According to r2SCAN with HSE06 band edges, the Ge_Li defect in ferroelectric lithium tantalate (remark: the host's gap is unsure) has a transition level above valence band (+3/+1) of 3.97 eV and a transition level below conduction band (+3/+1) of 1.47 eV.

At the rev-vdW-DF2 level, CCHCH(C)O* on Ir(111) shows a shortest bond from adsorbate C to surface Ir of 1.98 Å, a shortest bond from adsorbate O to surface Ir of 2.06 Å, a longest C-C bond length within the adsorbate of 1.56 Å, a longest C-H bond length within the adsorbate of 1.11 Å and a C-O bond length within the adsorbate of 1.41 Å.

At the TASK on r2SCAN geometries level, Si₃Ge (P-4m2) with a substitutional B concentration of 3.8×10²⁰/cm³ (3.12% of Ge lattice sites) (ordered alloy supercell, periodic charge-neutral doping, pristine r2SCAN lattice constants, SOC not included) (remark: the same calculation in HSE06 missed its lab check) shows a calculated change in the band gap on doping (between the host-like band edges) of 0.003 eV.

At the r2SCAN+rVV10//rev-vdW-DF2 level, CH3N(CH)CH3 adsorbed on Rh(111) (remark: the same calculation in rev-vdW-DF2 missed its lab check; the slab's lower magnetic state isn't used) shows a formation energy (against CH4(g), NH3(g) and H2(g)) of 2.14 eV.

According to PBEsol on r2SCAN geometries, substitutional Pt on the Ru sublattice at an anti-phase boundary on (112) in cubic ruthenium aluminide (Pm3̄m) (1/2[111̄] shift, after a sideways translation away from the ideal geometry) (remark: not checked against measurements) has a segregation energy (on the site nearest the fault plane, negative if bound) of 0.805 eV and a segregation energy (on the lowest site near the fault, negative if bound) of 0.337 eV.

At the DFT-r2SCAN level, the Ta_Sc defect in cubic scandium trialuminide (Pm3̄m) (remark: not checked against measurements) shows a formation energy relative to that of Ta's most stable site (extreme Al-rich limit, where a native defect costs no energy) of 0.00 eV, a formation energy relative to that of Ta's most stable site (extreme Sc-rich limit, where a native defect costs no energy) of 0.72 eV and a formation energy relative to that of Ta's most stable site (chemical potentials midway between their two extremes) of 0.00 eV.

According to DFT-PBEsol, the band of the scissor of NH2 bonded to Hf and Si (mixed with the scissor of NH2 bonded to Hf; 4 modes per cell) at the reacting site after the step N-HfCl3* + NH3 → N-HfCl2(NH2)* + HCl (earlier: HfCl4 binds at N-H and loses Cl as HCl) on β-Si3N4(0001) with 6.0 NH2 and 6.0 NH per nm² (1.5 nm² cell) (remark: not checked against measurements; the product may have lower forms; rough, from few k-points) has an infrared intensity (per cell, summed over both in-plane directions) of 31 km/mol.

According to transition-state theory on rev-vdW-DF2//r2SCAN+rVV10, the etch step (*O)3Si(OH) + HCl(g) → (*O)3SiCl + H2O(g) (HCl replacing OH) on amorphous SiO2 with 4.1 OH per nm² (at a site where one Si atom starts bonded to O at 1.59, O at 1.61, O at 1.64, O at 1.65 Å, 1.45 nm² cell) (remark: r2SCAN+rVV10 missed its lab check on barriers; a lower path may exist; one patch of a glass that a learned potential made; one site of one small amorphous model; the surface is metastable, as it has a lower form) has a log10 of the rate of crossing the barrier in s⁻¹ (from the gas at 1 Torr, per free site, 25 °C) of -15.1, a log10 of the rate of crossing the barrier in s⁻¹ (from the gas at 1 Torr, per free site, 250 °C) of -7.5, a log10 of the rate of crossing the barrier in s⁻¹ (from the gas at 1 Torr, per free site, 600 °C) of -3.4, a log10 of the rate constant of crossing the barrier in s⁻¹ (from the adsorbed state, 25 °C) of -12.4, a log10 of the rate constant of crossing the barrier in s⁻¹ (from the adsorbed state, 250 °C) of -1.7 and a log10 of the rate constant of crossing the barrier in s⁻¹ (from the adsorbed state, 600 °C) of 4.0.

At the r2SCAN+rVV10//rev-vdW-DF2 level, Al(C₂H₅)Cl₂ adsorbed on the (110) facet of Al₃Ti with Al as the terminating layer (remark: the same calculation in rev-vdW-DF2 missed its lab check) shows an adsorption energy (negative if bound) of -1.93 eV and a formation energy (against Al(s), CH4(g), HCl(g) and H2(g)) of -2.59 eV.

At the one-shot HSE06 on r2SCAN+rVV10 orbitals and geometries level, a slab model of the monoclinic Hf₀.₅Zr₀.₅O₂ (111) surface (P21/c, free-standing, 3 cation layers) (Hf and Zr on alternating planes, each surface covered with 4 H₂O per 49 Å² cell) (remark: not checked against measurements; sensitive to the arrangement of H) shows a change in ionisation energy from the bare film (from the bulk band edge, mean of both faces) of -0.96 eV.

At the G₀W₀@r2SCAN + r2SCAN relaxation energies level, the Cu_Y defect in monoclinic Al₃YN₄ (Cm) (ordered alloy) (remark: not converged with the cell's size; less sure for a partly filled d or f shell; an unsure finite-size correction; the host's gap may be too narrow; not checked against measurements) shows a transition level above valence band (+4/+2) of 0.39 eV.

According to PBEsol on r2SCAN geometries, one impact of a neutral 25 eV Xe atom on single layer of MoS₂ (incident along the normal, on a line that passes 1.44 Å from S at the top and 1.89 Å from S at the top, slab at 0 K, at the moment of the greatest force on the projectile) (remark: not checked against measurements; one trajectory, not a mean) has a potential energy (relative to the slab at rest and the projectile far away) of 8.91 eV.

According to DFT-HSE06, interstitial Fe in HfO2 (Pca21) (in the lowest form on its migration path) (remark: the supercell may bias an open shell's anisotropy; not checked against measurements) has a lowest principal value of the elastic dipole (positive if it expands the crystal) (charge 0) of 12.3 eV, a middle principal value of the elastic dipole (positive if it expands the crystal) (charge 0) of 13.4 eV and a highest principal value of the elastic dipole (positive if it expands the crystal) (charge 0) of 16.6 eV.

At the DFT-PBEsol level, the band of the antisymmetric C-H stretch of CH3 bonded to N (6 modes per cell) at the reacting site after the step Ge-H* + Hf(NEtMe)4 → Ge-Hf(NEtMe)3* + HNEtMe on Ge(100)-(2×1) with the dangling bond of each dimer atom saturated by H (1.3 nm² per periodic cell) (remark: not checked against measurements; the product may have lower forms; rough, from few k-points) shows an infrared intensity (per cell, summed over both in-plane directions) of 450 km/mol.

According to rev-vdW-DF2, loss of one H atom from adsorbed SiH₂CH₃ to the surface, forming SiHCH₃* and H*, on Si-terminated Mo₅Si₃(110) (remark: this method missed its lab check; the barrier may be too low, as DFT didn't follow the whole path) has an activation barrier from the adsorbed reactant of 0.62 eV.

According to r2SCAN+rVV10 with spin–orbit coupling, Ag on Pt's site in free-standing monolayer 1T-PtS2 (remark: such values missed their lab check) has a transition level above valence band (-1/-2) of 2.60 eV, a transition level below conduction band (-1/-2) of -0.58 eV and a transition level relative to the vacuum level (-1/-2) of -4.00 eV.